Simulation summary

diffusion of the pair of substitutional P and a vacancy on Ni sites along the (110) twin boundary in MnP-type NiSi; DFT (PBEsol) (remark: not checked against measurements; a path might leave an antisite behind; the defect's lowest form includes an antisite, and might come apart); migration barrier in the easiest direction minus the bulk's -0.37 eV; migration barrier in the easiest direction minus the bulk's, plus the segregation energy -1.09 eV
diffusion of the pair of substitutional S and a vacancy on Ti sites along the (011) twin boundary in C54 TiSi2, a shortest, c longest; RPBE (remark: not checked against measurements; a path might leave an antisite behind; the defect's lowest form includes an antisite, and might come apart); migration barrier in the easiest direction minus the bulk's 0.03 eV; migration barrier in the easiest direction minus the bulk's, plus the segregation energy -0.76 eV
diffusion of the pair of substitutional Si and a vacancy on Ta sites along the Σ7 (21-30) twin boundary in WC-type TaN; DFT (PBEsol) (remark: not checked against measurements; not relaxed in its magnetic state); migration barrier in the easiest direction minus the bulk's -0.09 eV; migration barrier in the easiest direction minus the bulk's, plus the segregation energy -1.59 eV